Computed values

Formula & Space group & Case & Functional & BEEF-vdW energy relative to the mixture of competing phases [meV atom⁻¹] \\
\hline
CuHfSi$_{2}$ & P4/nmm & compare: mixture & BEEF-vdW against the same mixture relaxed again & 3 \\